CoNi8Rh4 [C2/m] by DFT-r2SCAN → magnetisation μ0M 0.93 T, Fermi-level spin polarization -60 %
CoGeV2 [P21/m] by DFT-r2SCAN → density of electronic states at εF 0.68 per eV per atom
C3La2N6 [R-3c] by DFT-r2SCAN → mean Bader atomic volume of lanthanum 21.0 Å3, mean Bader atomic volume of carbon 7.3 Å3, mean Bader atomic volume of nitrogen 20.7 Å3
Fe4O9P2 [P21/c] by r2SCAN+U → E_hull 5 meV per atom, calculated density 4.22 g/cc
Sn3O4 [Pbam] by DFT-r2SCAN → conduction-band effective mass along c 0.31 m_e, conduction-band effective mass along b 0.78 m_e, me* along a 1.6 m_e
CuGa9Sc2 [P4/mmm] by DFT-r2SCAN → bandwidth of hyperbolic dispersion 0.00 eV, average interband contribution to Im(ε) in the 800–2500 nm range 69
CoGe2Zr [P4/nmm] by DFT-r2SCAN → Vzz(Zr) -3.20 ×10²¹ V/m², EFG asymmetry parameter η at the Zr site 0.00, magnitude of CQ(Zr) 13.6 MHz, position of the highest-frequency peak in the zirconium NQR spectrum 4.09 MHz, Vzz(Co) -0.71 ×10²¹ V/m², EFG asymmetry parameter η at the Co site 0.00
Au5MgY4 [P4/mmm] by DFT-r2SCAN → bandwidth of hyperbolic dispersion 0.00 eV, average interband contribution to Im(ε) in the 800–2500 nm range 34
HfVPt6 [P4/mmm] by DFT-r2SCAN → magnitude of CQ(V) 0.886 MHz, position of the highest-frequency peak in the vanadium NQR spectrum 0.190 MHz
Heusler AlPd2Ti by DFT-r2SCAN → compression modulus 172 GPa
Ca2Ga3Si [Pmm2] by DFT-r2SCAN → Drude plasma energy ħΩ_p 3.54 eV, rms band velocity at the Fermi level 6.57 ×10⁵ m/s, interconnect figure of merit ρλ 26.6 ×10⁻¹⁶ Ω m², minimum plasma frequency 3.31 eV, maximum plasma frequency 3.82 eV, ρλ product along the best axis 23.0 ×10⁻¹⁶ Ω m²
C20H14OS [P21/m] by r2SCAN+rVV10 → ΔHf 0.00 eV atom⁻¹